Calculated properties

Task: estimate the PET-MAD-S 1.6 (machine-learned potential) result for a Pb_{Ga} center (site 2 of 4) in Ga₄AlP₃Sb₂ [Cm, #8] (on 1 of 12 sublattice sites).
Answer: ΔE_sub 1.60 eV

Q: What does PBEsol+U give for the (10-10) surface of CsVI3 [P63/mmc] (6.9 Å film) (remark: not the ground state)?
A: The largest local magnetic moment (spin contribution) is 2.718 μ_B.

Q: What does N12 give for CdGePAs(010) [Cc, #9] (film thickness 8.2 Å)?
A: The valence band maximum below the vacuum level is 4.90 eV.

Task: estimate the DD-RSH-CAM result for Sb substituting for Si in SiO2 [I-42d] (1 in 16).
Answer: theoretical energy of the lowest unoccupied state relative to the highest occupied state 4.564 eV, total spin magnetic moment of the cell 1 μ_B and largest local magnetic moment (spin contribution) 0.159 μ_B

Task: estimate the SevenNet-l3i5 (machine-learned potential) result for Sr₂Si₂S₅O [I4/mmm, #139].
Answer: Debye temperature ΘD from the average sound velocity 406.9 K

Task: estimate the HSE06+D3 result for Sc₂TeSeCl₂ [C2/c, #15].
Answer: mean nearest-neighbour (NN) distance of selenium for a coordination number of 4 2.707 angstrom and mean nearest-neighbour (NN) distance of tellurium for a coordination number of 4 2.892 angstrom

Q: What does r²SCAN+SOC give for the (11-20) surface of ZrInSeS [R3m] (5.4 Å film)?
A: The electronic DOS in a window of about ±0.2 eV centered on the Fermi energy is 0.265 states/eV per atom.

Q: What does r2SCAN give for a Cr_{Ge} center in Zr₅Ge₃ [P6₃/mcm, #193] (16.7% Cr doping)?
A: The electronic DOS in a window of about ±0.4 eV centered on the Fermi energy is 0.691 states/eV per atom.

Task: estimate the r2SCAN result for Cs₂CuAuCl₂Br₄(100) [I4/mmm, #139] (film thickness 3.7 Å).
Answer: CBM depth below vacuum 5.08 eV

Task: estimate the r2SCAN result for Sn substituting for In in Zr2Pd2Ag2InAl [P-4m2] (1 in 4).
Answer: electronic DOS in a window of about ±0.4 eV centered on the Fermi energy 0.358 states/eV per atom

Task: estimate the PBEsol result for AgCuIn₂S₄(100) [I4̄2m, #121] (film thickness 14.1 Å).
Answer: CBM depth below vacuum 5.50 eV

Task: estimate the rVV10 result for a free-standing 2D crystal of PtPdSe₄ [C2/m, #12] (2L).
Answer: theoretical band-gap energy 0.00 eV

Task: estimate the PBEsol result for a neutral O vacancy (site 4 of 4) in alpha-NbO2 [I41/a] (48-atom cell).
Answer: theoretical energy of the lowest unoccupied state relative to the highest occupied state 0.179 eV

Task: estimate the HISS result for the (100) surface of Ta5Pt [C2/m] (14.4 Å film).
Answer: vacuum work function 4.19 eV

Task: estimate the r2SCAN result for a Mg_{In} center in Pd₂InSb [P6̄m2, #187] (on 1 of 8 sublattice sites).
Answer: electronic DOS in a window of about ±0.4 eV centered on the Fermi energy 0.455 states/eV per atom

Q: What does LDA give for Pb substituting for Si in RuPdGeSi [Pmn21] (1 in 8) (remark: doubtful: it includes the strain energy of another functional's geometry)?
A: The ΔE_sub is 2.33 eV.

Q: What does PBEsol give for Ba2CaCu2ZnO6 [P4/mmm]?
A: The electronic DOS in a window of about ±0.4 eV centered on the Fermi energy is 0.128 states/eV per atom, the Hill shear modulus is 34.03 GPa, the modulus of elasticity (Hill average) is 90.49 GPa, the elastic tensor component C11 is 197.7 GPa, the elastic tensor component C12 is 84.33 GPa and the elastic tensor component C13 is 37.69 GPa.

Q: What does HSE06 give for a Zn_{In} center (site 2 of 4) in ScIn₄Ga₃N₈ [Cm, #8] (on 1 of 8 sublattice sites) (remark: doubtful: it includes the strain energy of another functional's geometry)?
A: The ΔE_sub is 1.70 eV.

Task: estimate the r2SCAN result for a V_{Ag}⁰ center (site 2 of 5) in Ag₁₂Ga₃Sn [P4/mmm, #123] (supercell size: 32 atoms, reference: pure elements).
Answer: energy of formation 0.50 eV

Q: What does r2SCAN give for Ir₂Co₅(001) [C2/m, #12] (film thickness 11.2 Å)?
A: The vacuum work function is 4.69 eV.

Task: estimate the HSE06 result for BaSrPd₂Zn₂ [P3̄m1, #164].
Answer: electronic DOS in a window of about ±0.4 eV centered on the Fermi energy 0.339 states/eV per atom

Q: What does HSE06 give for an As_{Te} center (5-fold site) in CsRbTe₃ [Cc, #9] (on 1 of 18 sublattice sites)?
A: The theoretical width of the largest electronic gap close to EF is 0.873 eV, the theoretical energy of the lowest unoccupied state relative to the highest occupied state is 0.873 eV, the total spin magnetic moment of the cell is 1 μ_B and the largest local magnetic moment (spin contribution) is 0.270 μ_B.

Q: What does r²SCAN+rVV10 give for Ta6Ni7 [R-3m]?
A: The atomic volume is 13.5 Å^3/atom.

Q: What does r2SCAN give for CsVMo₂O₈(101̄0) [P3̄m1, #164] (film thickness 14.7 Å)?
A: The net magnetic moment μ is 0.17 μ_B/atom.